First-principles data

Ta-Nb-Mo-Rh compound TaNb<sub>2</sub>Mo<sub>2</sub>Rh (I4mm, no. 107), at p = 12 GPa by PBEsol => lowest optical phonon at the zone centre (negative if imaginary) 79.85 cm⁻¹
Sc<sub>2</sub>PBi (P6<sub>3</sub>/mmc, no. 194), under biaxial strain of +1.5% in the (11-20) plane by PET-OMAD-S (machine-learned potential) => lowest optical phonon at the zone centre (negative if imaginary) 49.56 cm⁻¹
Ti<sub>2</sub>GeO (R3m, no. 160) by HSE12 => lowest optical phonon at the zone centre (negative if imaginary) 98.88 cm⁻¹
ZrTeH2 (R-3m) by r2SCAN+rVV10 => lowest optical phonon at the zone centre (negative if imaginary) 45.28 cm⁻¹
cadmium titanium oxide CdTiO<sub>3</sub> (R3c, no. 161), at the lattice parameters of MgTiO<sub>3</sub> by r2SCAN => lowest optical phonon at the zone centre (negative if imaginary) 103.9 cm⁻¹, mean electronic relative permittivity 5.862, long-wavelength refractive index (mean over directions) 2.421, birefringence (extraordinary less ordinary index) -0.018
HfTa2C3 (P-3m1) by MACE-MPA-0 (machine-learned potential) => lowest optical phonon at the zone centre (negative if imaginary) 73.51 cm⁻¹
titanium selenide TiSe<sub>2</sub> (Pbcn, no. 60), under biaxial strain of -0.8% in the (001) plane by GFN1-xTB (tight binding) (remark: doubtful: it relaxed to a cell whose proportions differ from the given one's by over 8%) => lowest optical phonon at the zone centre (negative if imaginary) 47.89 cm⁻¹
chalcopyrite AgGaTe<sub>2</sub>, applied [100]–[001] shear of +1.2% by HSE06 => lowest optical phonon at the zone centre (negative if imaginary) 33.19 cm⁻¹
platinum zinc antimonide Pt<sub>6</sub>ZnSb (Fm-3m, no. 225) by PBEsol => lowest optical phonon at the zone centre (negative if imaginary) -34.45 cm⁻¹
InB<sub>2</sub>N<sub>2</sub>P (I-4m2, no. 119) by r2SCAN => lowest optical phonon at the zone centre (negative if imaginary) 162.1 cm⁻¹
HfSnS<sub>3</sub>Se (Cm, no. 8), at the lattice parameters of HfPtS<sub>3</sub>Se by rVV10 (remark: doubtful: it relaxed to a cell whose proportions differ from the given one's by over 8%) => lowest optical phonon at the zone centre (negative if imaginary) 34.60 cm⁻¹
TlGaSSe (P63mc) by rVV10 => lowest optical phonon at the zone centre (negative if imaginary) 15.87 cm⁻¹
cobalt platinum nitride Co<sub>3</sub>PtN (Pm-3m, no. 221), under biaxial strain of +2% in the (001) plane by SevenNet-0 (machine-learned potential) => lowest optical phonon at the zone centre (negative if imaginary) 89.78 cm⁻¹
ZB InP, under biaxial strain of -2% in the (110) plane by PBEsol => lowest optical phonon at the zone centre (negative if imaginary) 302.7 cm⁻¹
Hf2N2Se (P-3m1) by PBEsol => lowest optical phonon at the zone centre (negative if imaginary) 115.9 cm⁻¹, mean lattice thermal conductivity at 300 K 15.90 W/(m K), lattice thermal conductivity across the c axis at 300 K 19.79 W/(m K), lattice thermal conductivity along the c axis at 300 K 8.140 W/(m K), mean lattice thermal conductivity at 300 K with a single isotope of each element 17.43 W/(m K)
cesium thallium niobium selenide CsTl<sub>2</sub>NbSe<sub>4</sub> (I-42m, no. 121), at the lattice parameters of RbTl<sub>2</sub>NbSe<sub>4</sub> by r2SCAN => lowest optical phonon at the zone centre (negative if imaginary) 24.27 cm⁻¹, mean electronic relative permittivity 6.095, long-wavelength refractive index (mean over directions) 2.469, birefringence (extraordinary less ordinary index) -0.383